First-principles data

CsRbSnBr6 (No. 216) | DFT (LDA) (remark: doubtful: it includes the strain energy of another functional's geometry) | energy of mixing from Rb2SnBr6 and Cs2SnBr6 in the Fm-3m structure 0.895 meV/atom